Compound, Case, Theory, Remark, Result
bare W(110), "reaction HfCp(NMe2)3 → C11H22HfN3* + H* (by C-H scission; HfCp(NMe2)3 = (cyclopentadienyl)tris(dimethylamido)hafnium) at a full inhibitor layer of butanoic acid (bound by nPrCOOH → C4H7O* + O* + ½ H2; 4.0 per nm²), 1.48 nm² cell, gas at 10 Pa", transition-state theory on optB88-vdW//r2SCAN+rVV10, not checked against measurements; with estimated vibrations, "Arrhenius activation energy of the reaction from the adsorbed state at 250 °C 0.88 eV; common logarithm of the forward reaction rate coefficient (per second, from the adsorbed state) at 250 °C -0.3; base-10 logarithm of the reactive sticking coefficient, 250 °C -7.7"
amorphous Al2O3 with 7.2 OH per 100 Å² of surface, "reaction O-H* + MoCp2H2 → O-MoH2(C5H5)* + CpH (MoCp2H2 = bis(cyclopentadienyl)dihydridomolybdenum) at a full inhibitor layer of bis(dimethylamino)dimethylsilane (bound by SiMe2(NMe2)2 + H* → SiC4H12N* + C2H7N; 1.8 per nm²), less one molecule per cell,, A = 1.11 nm², P = 10 Pa", transition-state theory on ωB97M-V//r2SCAN+rVV10, not checked against measurements; one patch of a glass that a learned potential made; the slab has a lower form; with estimated vibrations, "Arrhenius activation energy of the reaction from the adsorbed state at 250 °C 2.40 eV; common logarithm of the forward reaction rate coefficient (per second, from the adsorbed state) at 250 °C -11.6; log10(k_rev/s⁻¹) at 250 °C 6.1; base-10 logarithm of the reactive sticking coefficient, 250 °C -17.8"
amorphous SiO2 with 4.1 OH per 100 Å² of surface, "reaction O-H* + HfCl4 → O-HfCl3* + HCl at a full inhibitor layer of (3-aminopropyl)triethoxysilane (bound by APTES + H* → SiC7H18NO2* + C2H6O; 1.4 per nm²), less one molecule per cell,, A = 1.45 nm², P = 10 Pa", transition-state theory on ωB97M-V//r2SCAN+rVV10, not checked against measurements; one patch of a glass that a learned potential made; the slab has a lower form; with estimated vibrations, "Arrhenius activation energy of the reaction from the adsorbed state at 250 °C 0.87 eV; common logarithm of the forward reaction rate coefficient (per second, from the adsorbed state) at 250 °C 4.7; log10(k_rev/s⁻¹) at 250 °C 12.4; base-10 logarithm of the reactive sticking coefficient, 250 °C 0.0"
"β-Si3N4(0001) with mixed OH/NH termination (6.0 and 6.0 groups per nm², respectively)", "reaction O-H* + HfCp2Me2 → O-Hf(C5H5)2Me* + CH4 (HfCp2Me2 = bis(cyclopentadienyl)dimethylhafnium), A = 1.50 nm², P = 10 Pa", transition-state theory on HSE06-D3(BJ)//r2SCAN+rVV10, r2SCAN+rVV10 missed its lab check on sticking probabilities; the slab has a lower form, "Arrhenius activation energy of the reaction from the adsorbed state at 250 °C 0.37 eV; common logarithm of the forward reaction rate coefficient (per second, from the adsorbed state) at 250 °C 8.4; log10(k_rev/s⁻¹) at 250 °C -10.9; base-10 logarithm of the reactive sticking coefficient, 250 °C -2.9"
bare TiN(100), "reaction Mo(NtBu)2(NMe2)2 → Mo(NtBu)2(NMe2)* + NMe2* (Mo(NtBu)2(NMe2)2 = bis(tert-butylimido)bis(dimethylamido)molybdenum) at a full inhibitor layer of pyridine (bound by pyridine → C5H4N* + ½ H2; 4.5 per nm²), less one molecule per cell,, 1.78 nm² cell, gas at 10 Pa", transition-state theory on optB88-vdW//r2SCAN+rVV10, "not checked against measurements; from a constrained structure, not a true saddle; with estimated vibrations", "Arrhenius activation energy of the reaction from the adsorbed state at 250 °C 1.25 eV; common logarithm of the forward reaction rate coefficient (per second, from the adsorbed state) at 250 °C -3.4; log10 of the site-normalized forward reaction rate in s⁻¹ at 250 °C, treating the reaction as irreversible -10.8"
bare Cu(111), "reaction [C2H3O2]* + Ru(dmbd)(CO)3 → [C2H3O2]Ru(dmbd)(CO)2* + CO (Ru(dmbd)(CO)3 = tricarbonyl(2,3-dimethylbutadiene)ruthenium) at a full inhibitor layer of acetic acid (bound by AcOH → C2H3O2* + ½ H2; 6.7 per nm²), less one molecule per cell,, 1.48 nm² cell, gas at 10 Pa", transition-state theory on r2SCAN+rVV10, not checked against measurements; an unconfirmed saddle; with estimated vibrations, "Arrhenius activation energy of the reaction from the adsorbed state at 250 °C 2.11 eV; log10 of the first-order pre-exponential factor for reaction of the adsorbed species in s⁻¹ at 250 °C 11.1; common logarithm of the forward reaction rate coefficient (per second, from the adsorbed state) at 250 °C -9.3; log10(k_rev/s⁻¹) at 250 °C 7.0; base-10 logarithm of the reactive sticking coefficient, 250 °C -22.8"
amorphous HfO2 with 6.7 OH per 100 Å² of surface, "reaction O-H* + SiMe3(NEt2) → O-SiMe3* + HNEt2 (SiMe3(NEt2) = (diethylamino)trimethylsilane), A = 1.19 nm², P = 10 Pa", transition-state theory on rev-vdW-DF2//r2SCAN+rVV10, this method missed its lab check on sticking probabilities; one patch of a glass that a learned potential made; the saddle covers only part of the step, "Arrhenius activation energy of the reaction from the adsorbed state at 250 °C 0.85 eV; common logarithm of the forward reaction rate coefficient (per second, from the adsorbed state) at 250 °C 2.8; log10(k_rev/s⁻¹) at 250 °C -0.3; base-10 logarithm of the reactive sticking coefficient, 250 °C -8.5"
hydroxylated m-ZrO2(-111) with 4.5 bridging OH/nm², "reaction C4H9S* + H2O → BuSH + OH* at a full inhibitor layer of butanethiol (bound by BuSH + OH* → C4H9S* + H2O; 3.0 per nm²), A = 1.33 nm², P = 10 Pa", transition-state theory on optB88-vdW//r2SCAN+rVV10, r2SCAN+rVV10 missed its lab check on layers' densities and losses, "Arrhenius activation energy of the reaction from the adsorbed state at 250 °C 0.47 eV; common logarithm of the forward reaction rate coefficient (per second, from the adsorbed state) at 250 °C 7.8; log10(k_rev/s⁻¹) at 250 °C 10.5; Arrhenius activation energy for desorption of the gaseous product at 250 °C 1.08 eV; log10(k_des/s⁻¹) of the gaseous product at 250 °C 7.3; base-10 logarithm of the reactive sticking coefficient, 250 °C -4.3"